| Formula | Space group | Case | Theory | Remark | Result | experiment |
|---|---|---|---|---|---|---|
| Li6NiSc2O7 | P-1 | - | evGW0 from r²SCAN | - | minimum direct band gap (evGW0) 4.21 eV | - |
| AlWO4 | Cmmm | temperature: 300 | Boltzmann equation in r²SCAN+U | - | average frequency-normalised phonon broadening at 300 K at the r2SCAN+U level 3.4 %; wave-like tunneling fraction of the lattice thermal conductivity at 300 K from the Boltzmann transport equation with r2SCAN+U 1.88 % | - |
| VO(AsO4) | C2 | - | r²SCAN+U | - | calculated density 4.00 g/cc; signed distance to the hull of all other phases (positive above) 13 meV atom⁻¹ | - |
| Ca2GeO4 | Pnma | - | Boltzmann equation in r²SCAN | - | ratio of coherence conductivity κ_c to total lattice thermal conductivity κ_L at 300 K (BTE with the r2SCAN functional) 5.37 %; κ_L,max/κ_L,min at 300 K (r2SCAN, BTE) 1.57; smallest principal value of the lattice thermal conductivity tensor at 300 K from the Boltzmann transport equation with r²SCAN 5.13 W/m·K; average relative linewidth ⟨Γ/ω⟩ at 300 K from the r2SCAN phonon Boltzmann equation 1.56 %; r2SCAN BTE lattice thermal conductivity at 300 K, averaged over x, y and z 7.05 W/m·K; direction-averaged κ_L (r2SCAN, 300 K, 20 nm grains) 2.8 W/m·K | Ca2GeO4 (cunyite, Pnma): thermal conductivity = 0.03 W/(cm K) (298 K, Cr4+-doped laser crystal) |
| Ni4SiB (210) | P21/m | treated as non-magnetic | r2SCAN | - | surface energy per unit area 1.98 J/m2 | - |
| KNa2Pb3Mg3In3Se12 (110) | Imma | - | r2SCAN | - | surface energy per unit area 0.31 J/m2 | - |
| Ni2V8O15 | C2/c | (112) surface | r2SCAN | - | surface energy per unit area 1.38 J/m2 | - |
| W3N (11-26) | R-3c | - | r2SCAN | - | WF 4.23 eV | - |
| Ti2Ni2In | P4/mbm | - | r²SCAN, from the Fermi surface | - | direction-averaged plasma frequency 3.46 eV | - |
| InAl2Sb3 (11-22) | P3m1 | - | r²SCAN+rVV10 | - | surface energy per unit area 0.74 J/m2 | - |
| Ga2Se5 (010) | Pnnm | - | r2SCAN | may be polar | surface energy per unit area 0.65 J/m2 | - |
| Na2Ni5O10 | C2/m | temperature: 300 | r²SCAN+U | - | four-phonon contribution to the total scattering rate of heat-carrying phonons at 300 K (BTE, r2SCAN+U) 5.8 %; r2SCAN+U BTE phonon MFP at 50% thermal conductivity accumulation at 300 K 25.1 nm | - |
| Tl3PbZrTe4I | P41 | - | HSE06 | - | calculated band gap E_g 1.22 eV | - |
| BeAlAsTe | Pmn21 | - | r2SCAN | - | bulk modulus B 66 GPa | - |
| Al3Ti4Ta2NbO20 | Cm | - | r2SCAN | - | shear modulus 118 GPa; modulus of elasticity 298 GPa | - |
| PtSnO3 | R-3 | temperature: 300 | r²SCAN+rVV10 | - | isotropic average of the lattice thermal conductivity tensor at 300 K without isotopic disorder (phonon Boltzmann equation, r2SCAN meta-GGA) 23.61 W/m·K; 4ph scattering rate Γ_4ph normalised by the total rate for heat-carrying modes at 300 K (BTE with r2SCAN force constants) 3.0 %; MFP below which phonons contribute 50% of κ_lat at 300 K (r²SCAN, BTE) 161.6 nm | - |